At the DFT (r2SCAN) level, a (2 0 1) slab of Y3Ge6N11 (P4bm, No. 100) (remark: may be polar) shows a γ_surf of 1.70 J m-2.